With PBEsol, we obtain for rhombohedral InAlZnO4 (#160) a hole mass (harmonic mean over directions) of 2.255 m_e. Calculations on SnCdO2 (P4mm) (at 2 GPa) with vdW-DF-cx (remark: doubtful: the average over energy may be far from the value at the Fermi level itself, and can even change the other way) yield a density of states within about 0.4 eV of the Fermi level of 0.306 states/eV per atom. Calculations on tetragonal NaAgO (#131) with PBE (remark: doubtful: it includes the strain energy of another functional's geometry) yield an energy relative to the F-43m order of -10.56 meV/atom. Calculations on rhombohedral ordered Sn0.125Ge0.875 (#146) (+3.6% biaxial strain in the (0001) plane) with GFN1-xTB (tight binding) yield a density of states within about 0.2 eV of the Fermi level of 0.392 states/eV per atom, an energy relative to the unstrained cell of 17.70 meV/atom and a mean in-plane stress, positive in tension of 3.341 GPa. Calculations on hexagonal MnNBr (#187) with r2SCANh (remark: not the ground state) yield a magnetic moment of 1.33 μB/atom. With PET-MAD-S 1.6 (machine-learned potential), we obtain for rhombohedral Ga7PAs6 (#160) (-2.4% biaxial strain in the (0001) plane) a volume of 21.6 Å³/atom. With GW (G0W0 from PBE), we obtain for trigonal MgCdZnO3 (#156) (+4.5% uniaxial strain along [0001]) a calculated smallest direct gap of 0.954 eV. With PBEsol, we obtain for CoNi2Si6 (Immm) (-1.5% uniaxial strain along [100]) a density of states within about 0.2 eV of the Fermi level of 0.143 states/eV per atom, an energy relative to the unstrained cell of 1.977 meV/atom and a uniaxial stress, positive in tension of -3.417 GPa. With LDA, we obtain for CSi3 (R-3m) a volume of 14.6 Å³/atom. With SevenNet-0 (machine-learned potential), we obtain for monoclinic ZrSnO4 (#5) a volume of 26.6 Å³/atom. With PET-MAD-S 1.6 (machine-learned potential), we obtain for CuAu-ordered CuInS2 (at 2 GPa) a shear modulus (Hill average) of 22.34 GPa, a Young's modulus (Hill average) of 61.34 GPa, an elastic constant C11 of 126.5 GPa, an elastic constant C12 of 47.75 GPa, an elastic constant C13 of 70.92 GPa and an elastic constant C33 of 94.12 GPa. Calculations on rhombohedral Hf2Ti2NbN5 (#160) (+1% biaxial strain in the (0001) plane, other dimensions held) with PBE yield a mean distance to the nearest neighbour of 2.205 Å, a shortest distance from Hf to its first shell of neighbours of 2.218 Å and a longest distance from Hf to its first shell of neighbours of 2.269 Å.